Calculated properties

DFT-PBE predicts that triclinic VNbLi8K2O10 (space group P1) (remark: doubtful) has a hole mass (harmonic mean over directions) of 2.604 m_e.

DFT-PBE gives rhombohedral Li3Ag2Cl4Br (space group R3m) a hole mass (harmonic mean over directions) of 1.594 m_e.